First-principles data

At the r2SCAN+rVV10 level, CsTlBr3 in R-3, No. 148 shows an energy above hull of 18 meV/atom, a cohesive energy of 2.80 eV/atom, a density of 5.01 g/cm³ and a formation energy with spin-orbit coupling of -1.261 eV/atom.
According to r2SCAN, Sc5Zr5Ge6 in Amm2 has a mean Bader charge (Sc) of 1.40 e, a mean Bader charge (Zr) of 1.08 e and a mean Bader charge (Ge) of -2.07 e.
According to r2SCAN, Y2Ru3Pd in R-3m, No. 166 has a volume of 17.9 Å³ per atom.
At the r2SCAN level, Sc8Zr in Fmm2, No. 42 shows a magnetisation of 0.13 T and a spin polarisation at Fermi level of 38 %.
According to r2SCAN+rVV10, CaHI2 in C2/m, No. 12 has a nearest neighbours (H–H) of 0.74 Å, a nearest neighbours (H–I) of 3.04 Å and a nearest neighbours (Ca–I) of 3.13 Å.
At the r2SCAN level, ScAl3 (scandium trialuminide) in R-3m, No. 166 shows a nearest neighbours (Al–Al) of 2.76 Å and a nearest neighbours (Sc–Al) of 2.87 Å.
At the r2SCAN level, RbMnZrS3 in Cmcm, No. 63 shows a quadrupole coupling size (Mn) of 31.7 MHz, a highest NQR line (Mn) of 9.49 MHz, a field gradient Vzz (Zr) of 2.37 ×10²¹ V/m², a field gradient's asymmetry (Zr) of 0.45, a quadrupole coupling size (Zr) of 10.1 MHz and a highest NQR line (Zr) of 2.92 MHz.
At the r2SCAN+U level, AgMnO3 in P-1, No. 2 shows a magnetisation of 0.42 T and a spin polarisation at Fermi level of 75 %.
According to r2SCAN, BaAgZnIn2 in Imm2 has a permittivity at 633 nm (ε1) of -2.8 and a permittivity at 633 nm (ε2) of 24.
At the r2SCAN shifted to the HSE06 gap level, Pa2N2S in P-3m1, No. 164 shows a refractive index at long wavelengths of 6.80, an electronic permittivity of 46.2, a refractive index at 589 nm of 2.80, a birefringence at long wavelengths of 0.749, a birefringence at 589 nm of 0.442 and an onset of direct absorption at 1 per μm of 0.30 eV.
According to r2SCAN+rVV10, MgIBr in C2/m, No. 12 has a bulk over shear modulus of 1.88, a longitudinal sound speed of 2.79 km/s, a transverse sound speed of 1.56 km/s, a mean sound speed of 1.73 km/s, a Debye temperature of 165 K and a minimum lattice thermal conductivity of 0.34 W/(m K).
According to r2SCAN+rVV10, C16H10N4O4PbS2 in P2/c, No. 13 has a calculated least direct gap with spin-orbit coupling of 2.93 eV.
According to r2SCAN+rVV10, SnICl in Pnma, No. 62 has an electron mass (along b) of 0.25 m_e, an electron mass (along c) of 0.65 m_e and an electron mass (along a) of 2.7 m_e.
At the r2SCAN level, Cu2TiSn in P4/mmm shows an interband ε2 (3 eV) of 19 and an interband ε2 (5 eV) of 9.9.
According to r2SCAN, LaPtGa4 in Cmcm, No. 63 has a mean Bader charge (La) of 1.44 e, a mean Bader charge (Pt) of -1.50 e and a mean Bader charge (Ga) of 0.02 e.
At the r2SCAN level, Hf3PdN in Cmcm, No. 63 shows a mean Bader basin volume (Hf) of 15.0 Å³, a mean Bader basin volume (Pd) of 25.0 Å³ and a mean Bader basin volume (N) of 12.2 Å³.